DFT results

Task: estimate the DFT (r2SCAN) result for ErNiRu (Imma) (remark: 4f moments left out).
Answer: magnetic moment per atom 0.00 μ_B/atom

Q: What does DFT (r2SCAN) give for SrB2S4 (R-3)?
A: The magnetic moment per atom is 0.00 μ_B/atom.

Task: estimate the DFT (r2SCAN) result for spinel zinc ferrite (remark: not an altermagnet).
Answer: maximum spin polarization of the current over all directions 0.00 %, maximum altermagnetic spin splitting 0.00 eV and average altermagnetic (AM) splitting of opposite-spin bands 0.000 eV

Task: estimate the DFT (r2SCAN) result for Li<sub>4</sub>Sn<sub>3</sub>O<sub>8</sub> (R-3m).
Answer: G 46 GPa and E-modulus 119 GPa

Q: What does DFT (r2SCAN) give for a (100) slab of europium manganite (EuMnO<sub>3</sub>) (Pnma)?
A: The workfunction is 4.93 eV.

Task: estimate the DFT (r2SCAN) result for the CsCl-type TiBe(100) surface.
Answer: γ<sub>surf</sub> 2.75 J m-2

Task: estimate the DFT (r2SCAN) result for Pb<sub>8</sub>Te (R-3m).
Answer: atomic volume 31.1 Å^3/atom

Task: estimate the r2SCAN, at 300 K with vibrations result for La2NiSnO6 (P21/c).
Answer: r2SCAN volume at room temperature including vibrational effects 13.04 Å^3/atom

Task: estimate the r2SCAN+rVV10 result for a (10-11) slab of lead telluride (PbTe) (P6<sub>3</sub>/mmc).
Answer: γ<sub>surf</sub> 0.38 J m-2

Task: estimate the r2SCAN+DMFT at 600 K with a fixed double counting, paramagnetic result for Ir<sub>3</sub>Si<sub>2</sub> (P-6m2) (double counting: fixed, bands: r2scan, kelvin: 600).
Answer: DMFT gap in the paramagnetic phase 0.0 eV, DMFT quasiparticle mass enhancement m*/m<sub>b</sub> 1.11, DMFT Sommerfeld coefficient per mole of formula units 8.8 mJ/(mol K²), long-time μ<sub>loc</sub> (DMFT) 0.08 μB and DMFT instantaneous local magnetic moment 1.278 μB

Q: What does DFT (r2SCAN) give for the Cu<sub>4</sub>ZrSe<sub>4</sub>(105) surface (I-42m)?
A: The γ<sub>surf</sub> is 0.54 J m-2.

Q: What does DFT (r2SCAN) give for Sr<sub>8</sub>Fe<sub>3</sub>N<sub>8</sub> (C2/m)?
A: The G is 36 GPa and the E-modulus is 92 GPa.

Q: What does derived from r2SCAN and from diffusion Monte Carlo on cohesion (with LDA's fixed nodes) give for sapphire (alumina)?
A: The E<sub>coh</sub>/V (DMC) is 0.760 eV/Å³.

Task: estimate the the RPA on formation and cohesion (on r2SCAN's orbitals) result for Ni5Zn3 (Cmmm).
Answer: RPA atomization energy per atom 3.26 eV/atom and E<sub>f</sub> (RPA) -0.181 eV/atom

Q: What does DFT (r2SCAN) give for the ScRuGe(0001) surface (P-62m)?
A: The γ<sub>surf</sub> is 2.00 J m-2.

Task: estimate the DFT (r2SCAN) result for Mn<sub>2</sub>NiPtSb<sub>2</sub> (R3m).
Answer: atomic volume 18.5 Å^3/atom